Simulation summary

Crystal & Space group & Case & Functional & Remark & Result \\
\hline
wurtzite GaN & P63mc & As_{N}–Fe_{Ga} pair, charge +1, spin 2, about C3v symmetry, nucleus: As with 1 Fe at 2.30 Å and 3 Ga at 2.32 Å, part of the defect, 2.3 Å from the atom with the most spin & PBEsol on HSE06 geometries & may be spin-contaminated & ⁷⁵As nuclear quadrupole coupling constant 180 MHz; N↑ − N↓ in the atom's Voronoi cell -0.053 electrons \\
reaction AlCpCl* → AlCl* + (Cp)* on Al/Cu-terminated η2-CuAl(001) (axes b < c < a) & - & - & optB88-vdW//rev-vdW-DF2 & the same calculation in rev-vdW-DF2 missed its lab check & activation energy (E_a) relative to the adsorbed reactant state 0.28 eV \\
(OH + H)/GaAs(110) at full coverage (one OH atop each surface Ga, one H atop each surface As) & - & band of the torsion of OH bonded to Ga (the highest in wavenumber of 3 such; one mode per cell) at the reacting site after the step O-H* + MoO2Cl2 → O-MoO2Cl* + HCl, cell area 1.4 nm² & rev-vdW-DF2 & not checked against measurements; the product may have lower forms & IR intensity per cell with the field normal to the surface 11 km/mol \\
bare (110)-oriented Mo & - & band of the C-H stretch of CH bonded to two C and Mo (one mode per cell) at the reacting site before the step C5H5* + H* → CpH (earlier: CpH dissociates at a bond to H), cell area 1.1 nm² & PBEsol & such values missed their lab check in r2SCAN+rVV10 & harmonic frequency 3126 cm⁻¹ \\